Simulation summary

When the surface reaction CH2CHCHCH(ads) + O(ads) → CH2CHCCH(ads) + OH(ads) on Ru(10-15) is calculated with harmonic transition-state theory on optB88-vdW//rev-vdW-DF2 (remark: the same calculation in rev-vdW-DF2 missed its lab check on barriers), the log10(k_f/s⁻¹) at 200 °C, per site at unit coverages is -2.1, the log10(k_f/s⁻¹) at 300 °C, per site at unit coverages is 0.5, the log10(k_f/s⁻¹) at 400 °C, per site at unit coverages is 2.4 and the log10 of the backward rate constant in site⁻¹ s⁻¹ at 300 °C and unit coverages is -0.6. We ran harmonic transition-state theory on rev-vdW-DF2 on the reaction CHCCHCCH* → CHCCH* + CHC* on Mo(110) (remark: this method missed its lab check on barriers; the barrier may be too low, as DFT didn't follow the whole path) and found that its log10(k_1/s⁻¹), forward step, T = 200 °C is 2.3, its log10(k_1/s⁻¹), forward step, T = 300 °C is 4.2, its log10(k_1/s⁻¹), forward step, T = 400 °C is 5.5 and its log10 of the backward rate constant in site⁻¹ s⁻¹ at 300 °C and unit coverages is 0.9.